First-principles data

Ag2ZrCl6 (R-3) was studied in DFT (PBEsol), where its bulk modulus equals 15 GPa.